TaNbMo2 (Fm-3m) was studied in rSCAN, where its mean Fermi velocity equals 7.598 10⁵ m/s and its energy relative to the P4/mmm structure equals 2.67 meV/atom.
Within PBEsol, PtPd$_3$Mn$_4$ (No. 139) (under uniaxial strain of -3.6% in the [100] direction) is found to have a density of states within about 0.4 eV of the Fermi level of 0.610 states/eV per atom, a highest zone-centre vibration of the computed cell of 248.8 cm⁻¹, a largest spin moment on one atom of 3.595 μB and a uniaxial stress, positive in tension of -5.107 GPa.
Zr$_4$Au (No. 139) was studied in LDA (remark: doubtful: it includes the strain energy of another functional's geometry), where its energy of formation equals -0.24 eV per atom.
Ba$_2$HfZrO$_6$ (No. 225) (P = 10 GPa) was studied in PBEsol, where its lowest optical phonon at the zone centre (negative if imaginary) equals -75.18 cm⁻¹.
Ca$_3$InAsO$_3$ (No. 194) was studied in PBEsol, where its volume equals 22.1 Å³ per atom.
Within HSE06, SnZn$_4$Se$_5$ (No. 119) is found to have an energy of formation of -0.68 eV per atom.
CaIn4Sb2 (C2/m) was studied in BLYP, where its density of states within about 0.4 eV of the Fermi level equals 0.476 states/eV per atom.
TaTiGe2Si2 (C2) was studied in r2SCAN, where its density of states within about 0.2 eV of the Fermi level equals 0.285 states/eV per atom, its Drude plasma energy (mean over directions) equals 4.381 eV and its resistivity times mean free path, ρλ (mean over directions) equals 19.22 10⁻¹⁶ Ω m².
InGa$_2$P$_3$ (No. 119) (ε$_{biax}$ = +2.4% in the (001) plane) was studied in r2SCAN, where its lowest optical phonon at the zone centre (negative if imaginary) equals 79.26 cm⁻¹, its mean lattice thermal conductivity at 300 K equals 45.48 W/(m K), its lattice thermal conductivity across the c axis at 300 K equals 51.67 W/(m K) and its mean lattice thermal conductivity at 300 K with a single isotope of each element equals 47.15 W/(m K).
Mg$_2$Si$_2$As$_3$P (No. 5) was studied in r2SCAN, where its mean electron mass equals 0.35 electron masses.
Within r2SCANh, Li$_3$BrICl (No. 9) (ε$_{biax}$ = +0.75% in the (100) plane) is found to have a calculated smallest direct gap of 5.647 eV.
Within DD-RSH-CAM, Rb$_4$ClBr$_3$ (No. 221) ([110] axis strained by +2.4%, remaining dimensions unchanged) is found to have a calculated smallest direct gap of 7.839 eV.
Within N12, InGa2Sb3 (P63mc) is found to have a lowest optical phonon at the zone centre (negative if imaginary) of 21.88 cm⁻¹.
Within AM05, SnGe$_3$ (No. 166) is found to have a volume of 26.1 Å³ per atom.
SnPbAuBr$_7$ (No. 1) was studied in PET-MAD-S 1.6 (machine-learned potential) (remark: without LO-TO splitting), where its top optical phonon equals 228 cm⁻¹.
Within r2SCAN, ZnInGaTe4 (I-4) (remark: without LO-TO splitting) is found to have a top optical phonon of 217 cm⁻¹.